DFT results

individual Bi adatom at the Ir(111) B-step with triangular microfacets
functional: transition-state theory on PBEsol with r2SCAN+rVV10's prefactor
remark: the same calculation in r2SCAN+rVV10 missed its lab check on barriers
hopping rate per path for step descent at 25 °C: 69 s⁻¹
hopping rate per path for step descent at 100 °C: 8300 s⁻¹
hopping rate per path for step descent at 250 °C: 1.9e+06 s⁻¹
hopping rate per path for step descent at 400 °C: 4e+07 s⁻¹

single Mn atom adsorbed at an A-type, square-microfaceted step of Mg(0001)
functional: transition-state theory on PBEsol with r2SCAN+rVV10's prefactor
remark: the same calculation in r2SCAN+rVV10 missed its lab check on barriers; the adatom is metastable, as it's lower once it enters or rearranges the surface
hopping rate per path for step descent at 25 °C: 9.6e+07 s⁻¹
hopping rate per path for step descent at 100 °C: 7e+08 s⁻¹
hopping rate per path for step descent at 250 °C: 6.8e+09 s⁻¹
hopping rate per path for step descent at 400 °C: 2.4e+10 s⁻¹